Calculated properties

With harmonic transition-state theory on rev-vdW-DF2, we obtain for the reaction CHCHCCHCH* + O* → CHCHCCHC* + OH* on Ir(100) (remark: this method missed its lab check on barriers; a lower minimum lies just before the saddle) a base-10 logarithm of the per-site forward rate constant in s⁻¹ at 200 °C and unit coverages of 7.2, a base-10 logarithm of the per-site forward rate constant in s⁻¹ at 300 °C and unit coverages of 8.2 and a base-10 logarithm of the per-site forward rate constant in s⁻¹ at 400 °C and unit coverages of 8.9.

With LAK on r²SCAN geometries, we obtain for an O atom (bonded to 2 In and 2 Ga; 3.30 Å from the defect) at interstitial H (charge +1; as a hydroxyl; nearest metals Ga at 2.3 Å, Ga at 2.5 Å, In at 2.7 Å, In at 2.8 Å and Ga at 3.3 Å) in amorphous indium gallium oxide with an atomic In:Ga ratio of 1:1 (remark: such values missed their lab check; a learned potential made the glass; includes a lasting rearrangement of the glass) an oxygen-17 quadrupolar coupling C_Q of 2.68 MHz.

With rev-vdW-DF2 with HSE06 band edges, we obtain for interstitial N in cristobalite-like GeSe2 (I-42d) (with the pure elements as reservoirs) (remark: a lower state may be missing; not checked against measurements) a defect formation energy with E_F halfway between the VBM and CBM of 2.12 eV and an energetically most favorable charge state, Fermi level halfway between VBM and CBM of 0.00 e.

Calculations on a La-on-Al substitution next to a Zr-on-Al substitution in α-aluminum oxide (charge 0, spin 1/2, about C3 symmetry, nucleus: O with 2 Al at 1.83 Å, 1 Zr at 2.13 Å and 1 La at 2.48 Å, 2.13 Å from the atom with the most spin, mean of 3 alike) with PBEsol on HSE06 geometries yield a ¹⁷O isotropic hyperfine coupling constant of 0.54 MHz, an axial component of the ¹⁷O hyperfine tensor, (A∥ − A_iso)/2 of -3.32 MHz, a nuclear quadrupole coupling constant of ¹⁷O of -3.38 MHz and a Voronoi spin population of the atom of 0.045 electrons.

With RPBE//rev-vdW-DF2, we obtain for Al(CH₃)₃* + NiCl₂* → Al(CH₃)₃Cl* + NiCl* on Ni(111) (remark: only an estimate, as no saddle converged) an activation barrier with respect to the separately adsorbed reactants of 0.68 eV.

With DFT-r2SCAN, we obtain for the recoil ejection of In from the surface of surface of amorphous InGaZnO₄, initially bare, where 7.7 O per nm² are each replaced by 2 F (outward normal recoil of In (2 In-O, 4 In-F surface bonds, depth 1.78 Å below the top atom), cell area 1.16 nm², 0 K) (remark: not checked against measurements; a learned potential made the glass) a frozen-geometry removal energy E_rem of neutral In of 14.11 eV.

Calculations on an O atom (bonded to 1 In and 3 Ga; 3.11 Å from the defect) at interstitial H (charge -1; as a hydroxyl; nearest metals Ga at 2.5 Å, Ga at 2.6 Å, In at 2.8 Å, In at 3.0 Å and In at 3.1 Å) in amorphous indium gallium oxide with an atomic In:Ga ratio of 1:2 with DFT-r2SCAN (remark: not checked against measurements; a learned potential made the glass; metals trap two of the electrons, and in HSE06 such forms are almost never as stable as charge +1; includes a lasting rearrangement of the glass; without the cell's charged background, about 0.2 eV higher per unit of positive charge; with the core hole its sign may differ) yield an initial-state O 1s core-level binding energy shift relative to the O average in the defect-free film of 0.04 eV and an O 1s binding energy shift in the initial-state approximation, relative to the same atom without the defect of 0.10 eV.

Calculations on the Si-H bond of Si(SiH₃)F₂-H, a model cluster for silicon, oxidized by aqueous H₂O₂ in the presence of HF (stepwise oxidation by 1 molar preassociated etchant with 3 added explicit waters) with PBE0-D3(BJ)/SMD//B3LYP-D4 (remark: this method missed its lab check; the change with temperature is unreliable) yield a log10 of the Eyring rate constant per bond (s⁻¹) at 80 °C and 1 M preassociated etchant of 1.0.